DFT results

With r2SCAN, from the optical spectrum, we obtain for SnZrSm in I4/mmm, #139 a plasma frequency ω$_{p}$ of the free electrons of 2.85 eV.